With DFT (r2SCAN), we obtain for interstitial O in amorphous Ga-Zn oxide (Ga:Zn = 1:2) (at a site where it rests at charge 0 as a peroxide ion, with O bonded to Ga at 1.97 Å, Zn at 2.29 Å, and O bonded to Zn at 2.05 Å, Ga at 2.11 Å, Zn at 2.21 Å) (remark: a learned potential made the glass; not checked against measurements, and a related check on crystals missed; a single hole may be bound too weakly; one site in one model) an effective correlation energy U of -0.27 eV.

Calculations on O_i near the a-HfO2/a-InGaZnO4 interface (4.5 Å into the amorphous InGaZnO4 from interface 2, bonded to 2 O at charge +2, bonded to 1 In + 2 Zn at charge -2) with DFT (r2SCAN) (remark: one site in one model; not converged with the cell's size; its depth differs with its charge; the same calculation in HSE06 missed its lab check) yield an effective correlation energy U (charge 0) of 0.27 eV.

With DFT (r2SCAN), we obtain for oxygen interstitial (O_i) in amorphous In-Ga oxide with In:Ga = 2:1 (at a site where it rests at charge 0 as a peroxide ion, with O bonded to Ga at 2.14 Å, In at 2.24 Å, In at 2.44 Å, and O bonded to Ga at 2.05 Å, In at 2.23 Å, In at 2.40 Å, In at 2.63 Å) (remark: a learned potential made the glass; not checked against measurements, and a related check on crystals missed; a single hole may be bound too weakly; one site in one model; a lower form of another sort isn't counted) an effective correlation energy U of -0.12 eV.

Calculations on P_In near the pseudomorphic In0.5Ga0.5As/InP(001) heterointerface (3.8 Å into the InP from interface 1, at a site bonded to 4 P) with hybrid DFT (HSE06) (remark: one site in one model; this method missed its lab check) yield an effective correlation energy U (charge +1) of 0.10 eV and an effective correlation energy U (charge 0) of 0.73 eV.

Calculations on interstitial H near the interface of SiO2 on Ge(001) (7.2 Å into the Ge from interface 2, bonded to 2 Ge at charge +1, bonded to 1 Ge at charge -1) with DFT (r2SCAN) (remark: one site in one model; the same calculation in HSE06 missed its lab check) yield an effective correlation energy U (charge 0) of -0.07 eV.

Calculations on V_Si near the interface of SiO2 on a strain-relaxed Si0.75Ge0.25(001) substrate (7.9 Å into the Si0.75Ge0.25 from interface 1, at a site bonded to 1 Ge + 3 Si) with DFT (r2SCAN) (remark: one site in one model; the same calculation in HSE06 missed its lab check) yield an effective correlation energy U (charge +1) of 0.30 eV.

Calculations on (O2)_i in a-GaZnO (Ga:Zn = 5:1) (at a site beside a void where it rests at charge 0 as a triplet O2 molecule, with O bonded to no metal, and O bonded to no metal) with DD-PBE0 (remark: a learned potential made the glass; not checked against measurements, and a related check on crystals missed; one site in one model) yield an effective correlation energy U of 0.38 eV.

With hybrid DFT (HSE06), we obtain for N replacing O near the interface of an amorphous Al2O3 layer on amorphous InGa3Zn2O8 (0.2 Å into the amorphous InGa3Zn2O8 from interface 1, at a site bonded to 1 Al + 1 Ga + 1 Zn) (remark: one site in one model; a nearby site is lower; a lower state of another sort isn't counted; includes a wider rearrangement of the stack; not converged with the cell's size; an unsure charge correction; its depth differs with its charge; this method missed its lab check) an effective correlation energy U (charge +4) of 0.84 eV.

With HSE06+D3(BJ), we obtain for S on O's site near the interface of amorphous HfO2 on monolayer WS2 (6.0 Å into the amorphous HfO2 from interface 1, at a site bonded to 3 Hf) (remark: one site in one model; this method missed its lab check) an effective correlation energy U (charge +1) of -1.22 eV.

With TASK, we obtain for H interstitial adjacent to the Ga-terminated GaAs(001)/HfO2 interface (2.5 Å into the GaAs from interface 2, the lower cation-terminated (001) face of GaAs against HfO2, bonded to 1 As at charge +1, bonded to 1 Ga at charge -1) (remark: one site in one model; the same calculation in HSE06 missed its lab check) an effective correlation energy U (charge 0) of -0.92 eV.

Calculations on a missing Si atom close to the Si2N2O/Si(001) heterointerface (5.0 Å into the Si from interface 2, at a site bonded to 4 Si) with DFT (r2SCAN) (remark: one site in one model; a nearby site is lower; a lower state of another sort isn't counted; the carrier is trapped on other atoms nearby; the same calculation in HSE06 missed its lab check) yield an effective correlation energy U (charge -1) of 0.53 eV.

Calculations on W on Si's site near the interface of SiO2 on Si(001) (model 3) (1.4 Å into the amorphous SiO2 from interface 2, at a site bonded to 4 O) with TASK (remark: one site in one model; not converged with the cell's size; the same calculation in HSE06 missed its lab check) yield an effective correlation energy U (charge +1) of 0.82 eV.

Calculations on a Ga vacancy near the SiO2 interface on both polar faces of GaN (3.9 Å into the GaN from interface 2, the N face, (000-1), of GaN against SiO2, at a site bonded to 4 N) with DFT (r2SCAN) (remark: one site in one model; the defect moves or rebonds away from this site; not converged with the cell's size; an unsure charge correction; the same calculation in HSE06 missed its lab check) yield an effective correlation energy U (charge +3) of 0.98 eV and an effective correlation energy U (charge +2) of -0.07 eV.

With TASK, we obtain for near-interface oxygen vacancy in a-La2O3/a-HfO2 (5.4 Å into the amorphous HfO2 from interface 1, at a site bonded to 3 Hf) (remark: one site in one model; the carrier is trapped on other atoms nearby; not converged with the cell's size; the same calculation in HSE06 missed its lab check) an effective correlation energy U (charge 0) of 0.80 eV.

Calculations on the H interstitial near the amorphous Al2O3/monolayer MoS2 interface (2.4 Å into the amorphous Al2O3 from interface 1, bonded to 1 O at charge +1, bonded to 1 H at charge -1) with HISS (remark: one site in one model; the defect moves or rebonds away from this site; its depth differs with its charge; the same calculation in HSE06 missed its lab check) yield an effective correlation energy U (charge 0) of -3.29 eV.

With hybrid DFT (HSE06), we obtain for a germanium vacancy close to the interface between SiO2 and Si0.5Ge0.5(001) strained to the Si lattice constant (6.2 Å into the Si0.5Ge0.5 from interface 2, at a site bonded to 2 Ge + 2 Si) (remark: one site in one model; a nearby site is lower; a lower state of another sort isn't counted; not converged with the cell's size; this method missed its lab check) an effective correlation energy U (charge -2) of 0.82 eV.